Computed values

α-cristobalite SiO2(101) slab bearing 4.9 single silanols (≡Si-OH) per square nanometer of surface, band of the symmetric Si-O stretch of O bonded to two Si (mixed with the Si-C stretch of CH2 bonded to C and Si; skeletal bend at Si bonded to C and three O; one mode per cell) at the reacting site after the step O-H* + Si(nPr)(OMe)3 → O-Si(nPr)(OMe)2* + MeOH, simulation cell of 1.6 nm² by rev-vdW-DF2 (remark: such values missed their lab check in r2SCAN+rVV10; the product may have lower forms; less sure, as it couples to atoms that were held) -> harmonic frequency 735 cm-1